Calculated properties

## three-step thermal ALD of Pt on the Pt(111) surface with sequential Pt(CH3)2(CO)2, NH3 and H2 exposures, doses: 10 Pa for 2 s then 100 Pa for 10 s then 100 Pa for 10 s, with 5 s purges
a mean-field microkinetic model on rev-vdW-DF2 (worse than guessing on published processes) results
remark: this model missed its lab check; the model has no sink for the precursor's carbon, so any that stays limits growth; saturation is unsure, as dense layers rebuild the surface; self-limited growth, with solid C favoured
net Pt deposition per ALD cycle at 100 °C: 8.8 atoms/nm²